Computed values

SiGe<sub>2</sub>N<sub>4</sub> [#11], (010) surface, 7.6-Å-thick slab | PET-OMat-S (machine-learned potential) | E<sub>surf</sub> 2.16 J/m^2
MgSc<sub>4</sub>Al<sub>5</sub> [#123], (101) surface, 12.5-Å-thick slab | SOGGA (remark: doubtful: it includes the strain energy of another functional's geometry) | E<sub>surf</sub> 1.62 J/m^2
NbRh [P21/m], (010) surface, 13.6 Å film | MACE-MPA-0 (machine-learned potential) | E<sub>surf</sub> 2.05 J/m^2
Pt<sub>2</sub>AuAg<sub>3</sub> [#164], (0001) surface, 14.1-Å-thick slab | hybrid DFT (HSE06) (remark: doubtful: it includes the strain energy of another functional's geometry) | E<sub>surf</sub> 0.91 J/m^2